Computed values

formula, symmetry, case, measured, theory, remark, result
GaSe, -, "freestanding sheet, bilayer, 0° twist, Se over deeper-lying Se", -, r2SCAN+D3(BJ), -, electron affinity 3.78 eV
hexagonal AgNiIn₂, P6̄m2, -, -, HSE12, -, density of states within about 0.4 eV of the Fermi level 0.353 states/eV per atom
tetragonal Ti₄WRu₃, P4/mmm, -, -, PBEsol, -, bulk modulus 226 GPa
MnPd2Pt2Ni3, P4/nmm, 2 + 2 superlattice, -, vdW-DF2, -, magnetic moment 0.76 μB/atom
monoclinic Sc₄Mn₂Fe₂Si₃Ge, Pm, "(4,4) superlattice", -, r²SCAN, -, density 4.722 g/cm³; mean distance to the nearest neighbour 2.568 Å; lattice constant a 7.702 Å; lattice constant b 3.805 Å; lattice constant c 13.40 Å; β of the conventional cell 90.49 °
WSiO4, I41md, -, -, r²SCAN, -, volume 9.5 Å³/atom
monoclinic BaSr₂TeS₂, Cc, -, -, HSE06, -, lattice constant a 7.842 Å; lattice constant b 13.62 Å; lattice constant c 7.806 Å; density 4.263 g/cm³; mean distance to the nearest neighbour 3.065 Å; β of the conventional cell 109.5 °
Gd2MoO2, I4/mmm, -, -, HSE06, -, magnetic moment 3.61 μB/atom
orthorhombic Na₂GeO₃, Cmc2₁, -, -, HSE06, doubtful, hole mass (harmonic mean over directions) 3.314 m_e
monoclinic Cd₃Zn₃Se₂Te₄, Pm, -, -, PET-MAD-S 1.6 (machine-learned potential), -, formation energy -0.64 eV/atom
tetragonal Ti₄Ag, I4/mmm, -, -, HSE06, -, theoretical band gap 0.00 eV
rhombohedral CuSiAsS, R3m, -, -, r²SCAN, -, hole mass (harmonic mean over directions) 0.381 m_e
trigonal HfNbS₂Te₂, P3m1, -, -, rVV10, -, density of states within about 0.4 eV of the Fermi level 0.517 states/eV per atom; shear modulus (Hill average) 21.34 GPa; Young's modulus (Hill average) 53.12 GPa; elastic constant C11 94.99 GPa; elastic constant C12 20.52 GPa; elastic constant C13 13.73 GPa
tetragonal AlGaSnBi₂, P4/nmm, "(1,1) superlattice", -, PET-OMAD-S (machine-learned potential), -, shear modulus (Hill average) 6.25 GPa; Young's modulus (Hill average) 18.00 GPa; Poisson's ratio (Hill average) 0.440; longitudinal speed of sound in a polycrystal 2.679 km/s; transverse speed of sound in a polycrystal 0.876 km/s; elastic Debye temperature 100.4 K
NbNiPt, Pmmm, 1 + 1 superlattice, -, BLYP, -, density of states within about 0.4 eV of the Fermi level 0.769 states/eV per atom
orthorhombic Hf₂Zr₄Pt₃Rh₃, Pmmn, "(2,2) superlattice", -, PBEsol, -, volume 18.0 Å³/atom
hexagonal TiPtIn, P6₃/mmc, -, -, MACE-MPA-0 (machine-learned potential), -, volume 17.4 Å³/atom
tetragonal Ti₂CrWMn₂, P4mm, "(1,1) superlattice", -, r²SCAN, -, volume 13.3 Å³/atom
L12 Ni₃Si, -, -, formation enthalpy = -149.1 kJ/mol (298 K), RPA@r2SCAN, -, formation energy -0.38 eV/atom
RhIn2, Fm-3m, -, -, LDA, doubtful: it includes the strain energy of another functional's geometry, formation energy -0.31 eV/atom
tetragonal Ag₂AlFeS₄, I4̄, -, -, PBEsol, -, formation energy -0.45 eV/atom
orthorhombic SnPbBiSbO₄Cl₂, Amm2, "(1,1) superlattice", -, PBEsol, -, formation energy -1.36 eV/atom
tetragonal WPtAl, P4/nmm, -, -, MACE-MPA-0 (machine-learned potential), -, formation energy -0.32 eV/atom
tetragonal Hg₂SeS, P4̄m2, "(2,2) superlattice", -, Stillinger-Weber (force field), -, volume 26.6 Å³/atom